First-principles data

We ran DFT (r2SCAN) on β1-Cu3Al (Fm-3m) and found that its atomic volume is 12.1 Å³ per atom.

When orthorhombic Cs2SrClI3 (No. 71) is calculated with PET-OMat-S (machine-learned potential), the atomic volume is 52.3 Å³ per atom.

We ran HSE06@PBE on CdMgSe2 (P3m1) and found that its calculated E_gap is 2.09 eV.

We ran r2SCAN+D3(BJ) on ZnSc2GeO6 (P-3m1) and found that its ΔEf is -2.44 eV atom⁻¹.

We ran hybrid DFT (HSE06) on cubic carbon diselenide (No. 205) (pressure: 2 GPa) and found that its calculated lowest direct bandgap is 2.936 eV and its directionally averaged hole effective mass (harmonic mean) is 0.812 m_0.

We ran WC on tetragonal AgAu2InBi2 (No. 115) and found that its N(E) within ~0.2 eV of EF is 0.403 states/eV per atom.

When Y2CoRu2 (Immm) is calculated with DFT (r2SCAN), the ΔEf is -0.26 eV atom⁻¹.

When CrFe2Co (I-4m2) is calculated with DFT (PBEsol) (remark: doubtful), the magnetization M is 0.32 μ_B/atom.